First-principles data

[r2SCAN+rVV10] FSG (SiOF) with 7 at.% F (modeled as Si36F8O68), reaction Si-F + H2S → Si-SH + HF of one molecule with one Si-F bond, at one 1.58 Å bond picked for a low transition state, with the attacked Si bonded to 1 F and 3 O, and the leaving F to 1 Si, in the product (remark: the glass is a bond-switching model): internuclear distance r between the attacked silicon and the sulfur of the attacking molecule = 2.11 Å